First-principles data

orthorhombic K2Pd3S4 (Fddd) / r²SCAN / density: 4.13 g/cm3 / energy above the convex hull of competing phases: -33 meV/atom / energy of cohesion: 3.71 eV atom⁻¹
Sr3Mn2Re2O12 (P21) / r2SCAN+U / largest atom-resolved magnetic moment: 4.06 Bohr magnetons / magnetization: 0.00 T / E(lowest non-FM order) − E(FM): -17 meV per magnetic atom